Computed values

Crystal	Space group	Case	Functional	Remark	Volume [Å³ per atom]
GaTa2C MAX phase	-	-	PBEsol	-	14
LiBTiO4	I-4, no. 82	-	PBEsol	-	11
Pb2AcKSe4	I4/mmm, no. 139	-	r2SCAN	-	31
Cd3ZnSe4	R3m	at 1 GPa	PET-OMat-S+D3(BJ) (machine-learned potential)	-	27
Cd4Se3S	Amm2, no. 38	-	MACE-MPA-0 (machine-learned potential)	-	31
TiSi	P4/mmm	-	LDA	-	14
W4TaNb	Cmmm, no. 65	-	optB88-vdW	-	17
Hg5CdS4Te2	P3m1, no. 156	-	HISS	-	28
Ag2SiS3	Cc	-	r2SCAN	-	21
Cs3KAu2AsP	Pm	-	LDA	-	31
Ba4SiGeO8	Pmn21	at 4 GPa	r²SCAN+D3(BJ)	-	16
GaB2Sb3	P3m1	-	LDA	-	21
CdK2GeS4	C2, no. 5	-	HSE06	-	28
Au2TlRbI4	I222, no. 23	-	r²SCAN0	-	41
Li3NaCl3Br	Pm-3m, no. 221	-	r2SCAN	-	19
L11 PtCu	R-3m	at 6 GPa	rev-vdW-DF2	-	14
Na3Hg2In3Te8	P-4	-	SevenNet-l3i5 (machine-learned potential)	-	39
Hf2C	P-3m1, no. 164	-	r2SCAN	-	16
Ti2PbCaO6	Pmm2, no. 25	-	N12	-	13
FeLaRa2O6	Fm-3m, no. 225	-	r²SCAN+rVV10	not the ground state	15
CsGeSbI6	P312, no. 149	at 1 GPa	PBE0	-	46
Pb2Cd2STe3	P3m1, no. 156	-	vdW-DF3-opt1	-	37
Mg2Na2SbAs	P4mm, no. 99	1 + 1 superlattice	CAM-B3LYP	-	25
Ag2LaCa	Fm-3m, no. 225	-	mBEEF	-	27